DFT results

- SrCu2(BO3)2 (I4/mcm), (101) surface, ending in O over Cu, from the bulk band edges: DFT (r2SCAN) ionization energy 5.1 eV
- Ag2GeTeS2 (No. 44), N substitutional on Te (N_{Te}), growth conditions giving the lowest defect formation energy: r2SCAN+rVV10 with HSE06 band edges formation energy with Fermi level at valence band top (charge 0) 3.19 eV, formation energy with Fermi level at valence band top (charge -1) 3.22 eV
- SrNi2(PO4)2 (001) surface (No. 2), terminated by Sr over 2 O, from the bulk band edges: hybrid DFT (HSE06) electron affinity 0.6 eV
- Bi2CuSbO6 (No. 14), Cu-on-Bi antisite (Cu_{Bi}): r2SCAN with HSE06 band edges (remark: further charges may be stable) zero phonon line (hole capture at charge -2) 1.49 eV, relaxation energy (hole capture at charge -2) 0.49 eV, mean phonon energy (hole capture at charge -2) 23 meV, classical barrier to nonradiative capture (hole capture at charge -2) 0.51 eV, emission peak if radiative (hole capture at charge -2) 1.00 eV, emission width at 300 K (hole capture at charge -2) 0.39 eV
- hcp Tl (10-11) surface, terminated by Tl over Tl: DFT (r2SCAN) surface energy 0.4 J/m2; vs lab value: Tl (phase not stated): mean surface energy 0.56 J/m² (553 K)
- 1T-ZrS2 (No. 164), interstitial H atom (H_{i}): r2SCAN+rVV10 with HSE06 band edges (remark: further charges may be stable) transition level above valence band (+1/-1) 1.56 eV, transition level below conduction band (+1/-1) 0.12 eV
- Ba2CrO4 (101) surface (No. 62), terminated by 2 O over Ba, from the bulk band edges: r2SCAN+U ionization energy 3.0 eV
- Cu2MgO4 (No. 88): DFT (r2SCAN) formation energy -1.3 eV/atom